Calculated properties

According to vdW-DF3-opt2, Ag2Al in I4/mmm has a lowest zone-centre optic mode frequency (negative when imaginary) of 121.2 cm-1.

According to EAM (force field), Au2Pd3Zr in Cmmm has a lowest zone-centre optic mode frequency (negative when imaginary) of 77.99 cm-1.